DFT (PBEsol) predicts that TaNb3Sb4 (Pmm2) has an E_f of -0.10 eV per atom.
MACE-MPA-0 (machine-learned potential) gives ordered Cd0.5Zn0.5S0.375Te0.625 (P3m1, trigonal) an E_f of -0.50 eV per atom.
rev-vdW-DF2 predicts that GeSi3C3Sn (P3m1, trigonal) has an E_f of 0.22 eV per atom.
DFT (PBEsol) gives PbLi4Se2I2 (P4/mmm, tetragonal) an E_f of -1.02 eV per atom.